First-principles data

formula	symmetry	system	method	emission width at 300 K (electron capture at charge +1) [eV]
ordered AlSb0.5As0.5	P-4m2, no. 115	Ir_Al center, ordered phase of the alloy	HSE06	0.24